First-principles data

| Formula | System | Theory | Shortest Pt-Pt distance in the cluster [Å] | Shortest bond length to surface C [Å] | q_B(cluster) [e] | μ_spin(cluster), Hirshfeld [Bohr magnetons] | Adhesion energy of the cluster to the support, without cluster relaxation energy (positive = attractive) [eV] |
|---|---|---|---|---|---|---|---|
| supported Pt_6 cluster on bare TiC(100) | lowest heaped or upright form | r2SCAN+rVV10 | 2.63 | 1.94 | -1.69 | 0.0 | 16.17 |